According to r2SCAN, a Zn atom (bonded to 4 O; 2.57 Å from the defect) at interstitial H (charge -1; as a hydroxyl; nearest metals Zn at 2.5 Å, Zn at 2.6 Å, Zn at 2.7 Å, Zn at 2.8 Å and Zn at 2.9 Å) in amorphous GaZnO_x (Ga/Zn = 1/5) (remark: not checked against measurements; a learned potential made the glass; metals trap two of the electrons, and in HSE06 such forms are almost never as stable as charge +1; includes a lasting rearrangement of the glass; without the cell's charged background, about 0.2 eV higher per unit of positive charge; with the core hole its sign may differ) has a Zn 1s binding energy shift in the initial-state approximation, relative to the Zn mean in the pristine film of 0.02 eV and a change in the atom's initial-state Zn 1s binding energy on introducing the defect of 0.33 eV.

According to r2SCAN, a Zn atom (bonded to 3 O and 1 H; to 4 O without the defect; 1.76 Å from the defect) at an O vacancy holding two H (charge +2; as one H on metal and a hydroxyl; the missing O was bonded to 2 In and 2 Zn; nearest metals Zn at 1.9 Å, Zn at 1.9 Å, In at 2.6 Å, In at 2.9 Å and Zn at 3.3 Å) in amorphous InZnO_x (In/Zn = 1/5) (remark: not checked against measurements; a learned potential made the glass; without the cell's charged background, about 0.2 eV higher per unit of positive charge; with the core hole its sign may differ) has a Zn 1s binding energy shift in the initial-state approximation, relative to the Zn mean in the pristine film of 0.48 eV and a change in the atom's initial-state Zn 1s binding energy on introducing the defect of 0.63 eV.

At the r2SCAN level, a Zn atom (bonded to 4 O; to 5 O without the defect; 2.34 Å from the defect) at an O vacancy (charge 0; the missing O was bonded to 2 Ga and 1 Zn; nearest metals Ga at 1.4 Å, Ga at 1.7 Å, Zn at 2.3 Å, Ga at 3.1 Å and Ga at 3.1 Å) in amorphous GaZnO_x (Ga/Zn = 2/1) (remark: not checked against measurements; a learned potential made the glass; with the core hole its sign may differ) shows a Zn 1s binding energy shift in the initial-state approximation, relative to the Zn mean in the pristine film of -0.15 eV and a change in the atom's initial-state Zn 1s binding energy on introducing the defect of 0.52 eV.

At the r2SCAN level, a Zn atom (neighbours O at 1.99, 2.02 and 2.06 Å; H at 1.61 Å; nearest metal Zn at 2.69 Å; 1.61 Å from the defect) at an O vacancy holding one H (charge -1; as H on metal; the missing O was bonded to 2 In and 2 Zn; nearest metals In at 1.4 Å, In at 2.3 Å, Zn at 2.4 Å, Zn at 3.1 Å and Zn at 3.1 Å) in amorphous oxide with a metal composition of In:Ga:Zn = 2:1:3 (remark: not checked against measurements; a learned potential made the glass; it may ionize in a larger cell; metals trap two of the electrons, and in HSE06 such forms are almost never as stable as charge +1; without the cell's charged background, about 0.2 eV higher per unit of positive charge; with the core hole its sign may differ) shows a Zn 1s binding energy shift in the initial-state approximation, relative to the Zn mean in the pristine film of 0.64 eV and a change in the atom's initial-state Zn 1s binding energy on introducing the defect of 0.32 eV.